Computed values

Task: estimate the r2SCAN result for barium copper silicide (Ba2Cu3Si) (P6/mmm).
Answer: density 5.45 g/cm³, energy above competing phases 115 meV/atom, cohesive energy 3.51 eV/atom and states at Fermi level 0.53 per eV per atom